Within HSE06, the (001) surface of RbReO4 (I41/a) (ending in 2 O over RbRe, from the bulk band edges) is found to have an electron affinity of 2.86 eV.